{"formula": "Cs2SeI6", "sg": "Fm-3m, #225", "xc": "r²SCAN", "effective mass of electrons [m_e]": 0.28}
{"formula": "YGe2TaO8", "sg": "I-4m2, #119", "case": "uniaxial [001] strain of +4.5%", "xc": "GGA-PBEsol", "remark": "doubtful", "effective mass of electrons [m_e]": 0.45}
{"formula": "Mg3ZnCd2S4Se2", "sg": "P1, #1", "xc": "GGA-PBEsol", "effective mass of electrons [m_e]": 0.19}
{"formula": "Cd3Be2Se4Te", "sg": "R3m, #160", "xc": "r2SCAN+rVV10", "effective mass of electrons [m_e]": 0.14}
{"formula": "KSbI4", "sg": "C2/m, #12", "xc": "DFT-LDA", "remark": "doubtful", "effective mass of electrons [m_e]": 0.62}
{"formula": "C7H5NS5", "sg": "P-1", "xc": "rVV10", "remark": "doubtful: the cells may differ in a second way, such as a distortion that only some of them made, so their differences needn't come from the stated change", "effective mass of electrons [m_e]": 1.24}
{"formula": "HfSn4Se10", "sg": "P-3m1, #164", "case": "ε_biax = +0.75% in the (0001) plane", "xc": "rev-vdW-DF2", "effective mass of electrons [m_e]": 0.38}
{"formula": "Li2Ta2SeS3", "sg": "P3m1, #156", "xc": "DFT-LDA", "effective mass of electrons [m_e]": 0.45}
{"formula": "Ca2Ga2O5", "sg": "Ima2, #46", "case": "ε_biax = -1% in the (001) plane", "xc": "r²SCAN", "effective mass of electrons [m_e]": 0.34}
{"formula": "C8H18N2Se4", "sg": "C2/m, #12", "case": "using the C8H18N2S4 cell parameters", "xc": "mBEEF", "effective mass of electrons [m_e]": 1.52}
{"formula": "ordered InSe0.5S0.5", "sg": "P2/m, #10", "xc": "AM05", "effective mass of electrons [m_e]": 0.24}
{"formula": "C7H4NiO2S7", "sg": "C2/c, #15", "xc": "optB88-vdW+U", "effective mass of electrons [m_e]": 4.49}